r2SCAN on HSE06 geometries gives the vacancy–phosphorus complex (V_Si–P_Si) in HfSiO4 (#141) (charge 0, spin 1/2, about C1 symmetry, nucleus: Hf with 8 O at 1.94 to 2.39 Å, 4.29 Å from the atom with the most spin) (remark: the isotropic part lacks core polarization) a Hf-177 isotropic HFCC of 7.43 MHz and an axial part (A∥ − A_iso)/2 of the ¹⁷⁷Hf hyperfine tensor of 0.75 MHz. r²SCAN gives the recoil ejection of SiH from the surface of (0001) surface of β-Si3N4 bearing 6.0 Si-H and 6.0 NH per nm² (recoil group: whole SiH, direction: outward normal, Si-N bonds to surface: 3, depth of group's Si below highest atom: 1.16 Å, cell: 1.50 nm², temperature: 0 K) (remark: not checked against measurements) a rigid separation energy of neutral SiH from the surface (no atoms relaxed) of 13.26 eV. PBEsol ΔSCF on r2SCAN+rVV10 geometries gives a surface W atom (bonded to 10 W, and to Cl and Si of the adsorbate; 0.1 Å above the adsorbate-free surface's top heavy atom; one of 2 alike) beside the adsorbed product of the step SiCl4 → SiCl3* + Cl* on bare W(110) slab (coverage 0.88 × 10¹⁴ cm⁻²) (remark: its lab check passed, but had no case like this; the product may have lower forms) a BE(W 4f7/2) relative to the Fermi edge with single-line experimental calibration of 31.32 eV and a W 4f7/2 chemical shift referenced to the substrate's own W 4f7/2 line of -0.07 eV. r²SCAN gives the silicon–calcium complex (Si_Y–Ca_Y) in bixbyite Y2O3 (charge 0, C1 symmetry, local vibrational mode: the 4th highest of 4, mainly a stretch of O-Si) (remark: its lab check passed, but had no case like this) a mode frequency (harmonic) of 732 cm-1, a harmonic wavenumber for ²⁸Si → ³⁰Si isotopic substitution at the Si atom of the defect of 729 cm-1 and a harmonic frequency ω with an O atom 1.69 Å away from the defect's Si labeled as ¹⁸O instead of ¹⁶O of 713 cm-1. r²SCAN gives germanium on the gallium site in Ga3AlP4 (gallium aluminum phosphide) (#215) (ordered phase of the alloy) a Bader charge of the Ge atom in charge state +1 of 0.79 e and a Bader charge of the Ge atom in charge state 0 of 0.70 e. HISS gives interstitial O near the interface of Al2O3 on cation-terminated In0.5Ga0.5As(001) (0.7 Å into the In0.5Ga0.5As from interface 2, the lower cation-terminated (001) face of In0.5Ga0.5As against Al2O3, bonded to 1 As + 1 In at charge +2, bonded to 1 Al + 1 Ga + 1 In at charge -2, Fermi level at the VBM of In0.5Ga0.5As, against O2 molecules) (remark: one site in one model; includes a wider rearrangement of the stack; the defect moves or rebonds away from this site; not converged with the cell's size; its depth differs with its charge; not checked against measurements) a formation energy of the -1 charge state of -0.24 eV. HSE06 on r2SCAN geometries gives a Zn atom (bonded to 4 O at 1.90 to 2.07 Å) (the lower in coupling of 2 such) in gallium zinc oxide (amorphous, 1 Ga per 5 Zn) (quenched sample no. 5, free of defects) (remark: such values missed their lab check; a learned potential made the glass) a zinc-67 quadrupolar coupling C_Q of 22.8 MHz. HSE06 predicts that carbon on the oxygen site in alpha-Al2O3 (total magnetic moment 1 μB for q = +3 and 0 μB for q = +2) (remark: it has rearranged away from the named sites; such values missed their lab check) has an energy released on relaxing charge state +3 from the equilibrium geometry of charge state +2 to its own of 1.71 eV, a Huang–Rhys factor for lattice relaxation after the charge-state change +2 → +3, evaluated in charge state +3 of 23, an effective phonon energy ħΩ in charge state +3, along the +3/+2 configuration coordinate of 70 meV, an energy released on relaxing charge state +2 from the equilibrium geometry of charge state +3 to its own of 1.72 eV, a Huang–Rhys factor for lattice relaxation after the charge-state change +3 → +2, evaluated in charge state +2 of 23 and an effective phonon energy ħΩ in charge state +2, along the +3/+2 configuration coordinate of 68 meV.